Calculated properties

Formula; System; Functional; Remark; Result
pristine ruthenium (0001) substrate; "surface Ru atom (bonded to 9 Ru, and to 2 C of the adsorbate; 0.2 Å above the adsorbate-free surface's top heavy atom) beside the adsorbed product of the step Ru(dmbd)(CO)3 → Ru(dmbd)(CO)2* + CO* (dmbd = 2,3-dimethylbutadiene), coverage 0.99 per nm²"; PBEsol ΔSCF on r²SCAN+rVV10 geometries; "its lab check passed, but had no case like this; the product may have lower forms"; "Ru 3d5/2 XPS peak position on a Fermi-referenced binding-energy scale calibrated with one measured line 279.76 eV; Ru 3d5/2 CLS relative to the substrate component -0.24 eV"
RuAl(110) (clean surface); "surface Ru atom (bonded to 6 Al and 4 Ru, and to 2 C and Co of the adsorbate; 0.2 Å above the adsorbate-free surface's top heavy atom) beside intact adsorbed Co(CO)3(NO), coverage 1.00 per nm²"; PBEsol ΔSCF on r²SCAN+rVV10 geometries; "its lab check passed, but had no case like this; its calibration, in a metal, may not carry over; at best metastable, as a reacted form is lower"; Ru 3d5/2 XPS peak position on a Fermi-referenced binding-energy scale calibrated with one measured line 279.28 eV
RuO2(110) (clean surface); "surface Ru atom (bonded to 6 O; 1.1 Å below the surface's top heavy atom; one of 6 alike)"; RPBE ΔSCF on r²SCAN+rVV10 geometries; its calibration, in a metal, may not carry over; Ru 3d5/2 XPS peak position on a Fermi-referenced binding-energy scale calibrated with one measured line 281.02 eV
pristine molybdenum (110) substrate; "Ru atom (in C8H10O2Ru; bonded to 6 C, and to 3 Mo of the surface) of the adsorbed product of the step Ru(dmbd)(CO)3 → Ru(dmbd)(CO)2* + CO* (dmbd = 2,3-dimethylbutadiene), coverage 0.89 per nm²"; r²SCAN ΔSCF on r²SCAN+rVV10 geometries; "its lab check passed, but had no case like this; its calibration, in a metal, may not carry over; the product may have lower forms; less sure for a transition metal in a compound"; Ru 3d5/2 XPS peak position on a Fermi-referenced binding-energy scale calibrated with one measured line 280.27 eV